Calculated properties

PBEsol ΔSCF on r2SCAN+rVV10 geometries predicts that a Cr atom (in CrHO3; bonded to 3 O, and to O of the surface) of the adsorbed product of the step O-CrO2Cl* + H2O → O-CrO2(OH)* + HCl (earlier: CrO2Cl2 binds at O-H and loses Cl as HCl) on SiO2(101) (α-cristobalite, single SiOH: 4.9 nm⁻²) (surface coverage 0.61 nm⁻²) (remark: its lab check passed, but had no case like this; its calibration, in a metal, may not carry over; the product may have lower forms; less sure, as electrons probably drifted into a level that the hole pulls down; functionals disagree widely; less sure for a transition metal in a compound) has a Cr 2p3/2 core ionization energy (relative to the vacuum level of the surface with no adsorbate, calibrated using one experimental peak) of 585.22 eV.